Computed values

Task: estimate the r2SCAN+rVV10 result for the etch step SF6(g) → 3 F (each on 1 Al) + SF3 (near the surface, with no covalent bond to it), where the SF3 is held as a cation (SF6 breaking its S-F bond) on bare Al(111) (1.10 nm² cell) (remark: a structure isn't fully relaxed).
Answer: ZPE correction to the activation energy from the adsorbed state -0.11 eV and ΔZPE‡ (separated reactants → TS) -0.11 eV

Task: estimate the r²SCAN result for a H interstitial defect (H_i) in beta-Si3N4 (P63/m) (charge -1, Cs symmetry).
Answer: average H–Si bond length over 2 bonds to the defect H 1.588 Å and net integrated spin magnetization 0 Bohr magnetons